Calculated properties

Ir(111) on ScN(001) (rock salt structure) | r2SCAN+rVV10 | equilibrium interfacial distance d0: 2.32 Å